{"compound": "CH3 on clean Cu(111)", "system": "molecularly adsorbed at 1.14 per nm²", "method": "r2SCAN+rVV10", "shortest adsorbate–surface C–Cu distance [angstrom]": 2.20, "largest change in C-H bond length on adsorption [angstrom]": 0.023}